First-principles data

* baddeleyite (zirconium(IV) oxide), substitutional zinc impurity at the zirconium site (Zn_{Zr}), M_tot = 0 μ_B at q = 0, M_tot = 1 μ_B at q = -1: HISS (remark: one charge is never the lowest (negative U); one vibration describes it poorly; the host also self-traps holes; from an extrapolated curve; such barriers missed their lab check, and real ones can be far lower) Marcus activation energy for hole capture by the defect in charge state -1 0.25 eV
* β-Si₃N₄(0001) with NH₂ and NH coverages of 6.0 and 6.0 nm⁻², band of the antisymmetric N-H stretch of weakly hydrogen-bonded NH2 bonded to Hf and Si (one mode per cell) at the reacting site before the step N-Hf(NH2)(NEtMe)2* + NH3 → N-Hf(NH2)2(NEtMe)* + HNEtMe (earlier: Hf(NEtMe)4 binds at N-H and loses NEtMe as HNEtMe, then NH3 replaces the grafted group's NEtMe with NH2, releasing HNEtMe), cell area 1.5 nm²: GGA-PBEsol (remark: such values missed their lab check in r2SCAN+rVV10) ν̃_harm 3445 cm⁻¹
* elementary step Al(hfac)* → Al* + hfac* on the Cu(111) surface, hfac: hexafluoroacetylacetonate: rev-vdW-DF2 (remark: this method missed its lab check; the top lies below the separated reactants or products) activation barrier relative to the adsorbed reactant 2.08 eV
* CN-covered Al-terminated Ni₂Al₃(10-11), surface cell area 1.21 nm²: RPBE//rev-vdW-DF2 (remark: not checked against measurements; the surface itself rearranges; may be far too high, as forms that rebuild the surface were set aside) average formation energy per adsorbate at a coverage of 10.8 nm⁻², relative to gas-phase CH₄, NH₃ and H₂ 3.14 eV
* α-Al2O3 (R-3c), C on O's site next to Si on Al's site, charge 0, spin 1/2, about C1 symmetry, nucleus: O with 3 Al at 1.88 to 1.98 Å and 1 Si at 1.92 Å, 2.66 Å from the atom with the most spin: PBEsol on HSE06 geometries ¹⁷O isotropic hyperfine coupling constant -9.42 MHz, electron–nuclear dipolar coupling constant T for ¹⁷O (A∥ = A_iso + 2T) -4.50 MHz, C_Q(¹⁷O) 2.83 MHz, Voronoi spin population of the atom 0.028 electrons
* Ni at an Al site of the [-111] Σ7 (321) symmetric tilt grain boundary in RuAl with the CsCl structure, solute on the Al site 2.3 Å away from the interface plane, boundary area of 1.00 nm² per solute atom: r²SCAN (remark: not checked against measurements) bulk-to-segregation-site energy difference for the solute, substitutional in bulk RuAl as reference (negative = exothermic segregation) -0.14 eV
* a free-standing (110) film of 6 cation layers cut from rutile (P42/mnm) TiO2, 2×1 cell, bare, doped with 1 Y for Ti and 1 interstitial H per 38 Å² cell, dopants in the outermost cation layer: r²SCAN on r²SCAN+rVV10 geometries (remark: the same calculation in r2SCAN+rVV10 missed its lab check) dopant segregation energy E_seg referenced to the film's middle layers (negative when segregation is favoured) -0.598 eV per Y
* the aqueous cleavage of the Si-O bond of Si(OH)3-OPO(OH)2 (a cluster model of phosphosilicate glass) by H2F3⁻, 3 further explicit waters, etchant at 1 mol/L, associative path: ωB97M-V/SMD//B3LYP-D4 (remark: this method missed its lab check) relative electronic energy of the pre-reactive complex (separated reactants set to zero) -92.5 kJ mol⁻¹, electronic energy of TS1 (Si–F bond formation and 4 H transfers) relative to the separated reactants -62.3 kJ mol⁻¹, electronic energy of intermediate 1 (adduct) referenced to the infinitely separated reactants -105.9 kJ mol⁻¹, TS2 electronic energy (2 × H transfer, vs. free reactants) -67.4 kJ mol⁻¹, relative electronic energy of the second intermediate (adduct, separated reactants set to zero) -110.0 kJ mol⁻¹, relative electronic energy of TS3 (Si–O scission with H transfer, separated reactants = 0) -82.9 kJ mol⁻¹